Simulation summary

1. Sr₈PdGa₂ (space group C2/m): r2SCAN+rVV10 Fermi-level density of states 0.57 per eV per atom, bare Sommerfeld coefficient 14.7 mJ/(mol K²)
2. Ba₄PtP (space group P2/m): r2SCAN+rVV10 Fermi-level density of states 0.44 per eV per atom, bare Sommerfeld coefficient 6.24 mJ/(mol K²)
3. Ba₂P (space group P-3m1): r2SCAN+rVV10 Fermi-level density of states 0.28 per eV per atom, bare Sommerfeld coefficient 1.98 mJ/(mol K²)
4. Ba3Sr (space group Cmcm): r2SCAN Fermi-level density of states 0.89 per eV per atom, bare Sommerfeld coefficient 8.36 mJ/(mol K²)
5. Ba₂O (space group P4/nmm): r2SCAN+rVV10 Fermi-level density of states 0.25 per eV per atom, bare Sommerfeld coefficient 1.74 mJ/(mol K²)
6. La₄AsS₂ (space group Cmcm): r2SCAN+rVV10 Fermi-level density of states 0.52 per eV per atom, bare Sommerfeld coefficient 8.68 mJ/(mol K²)
7. Ba₄MgCd (space group P4/mmm): r2SCAN Fermi-level density of states 0.85 per eV per atom, bare Sommerfeld coefficient 12.06 mJ/(mol K²)
8. NaBaH (space group P4/nmm): r2SCAN+rVV10 Fermi-level density of states 0.24 per eV per atom, bare Sommerfeld coefficient 1.71 mJ/(mol K²)
9. Ti₃RhPd₂ (space group Pmmm): r2SCAN Fermi-level density of states 0.96 per eV per atom, bare Sommerfeld coefficient 13.56 mJ/(mol K²)
10. Ce₃Tl (space group Pm-3m): r2SCAN Fermi-level density of states 1.91 per eV per atom
11. Ce₂Sc₂Si₂O (space group I4/mmm): r2SCAN Fermi-level density of states 0.51 per eV per atom, bare Sommerfeld coefficient 8.47 mJ/(mol K²)
12. La₃CoBi (space group Cmmm): r2SCAN+rVV10 Fermi-level density of states 0.77 per eV per atom, bare Sommerfeld coefficient 9.10 mJ/(mol K²)
13. BaSrRu₂Si₂ (space group P4mm): r2SCAN+rVV10 Fermi-level density of states 0.42 per eV per atom, bare Sommerfeld coefficient 5.94 mJ/(mol K²)
14. CaYNiSe₃ (space group C2/m): r2SCAN Fermi-level density of states 0.26 per eV per atom, bare Sommerfeld coefficient 3.72 mJ/(mol K²)
15. Sr₂CoGa₆ (space group C2/m): r2SCAN Fermi-level density of states 0.43 per eV per atom, bare Sommerfeld coefficient 9.09 mJ/(mol K²)
16. Hf₆CoGa₂ (space group P-62m): r2SCAN Fermi-level density of states 1.07 per eV per atom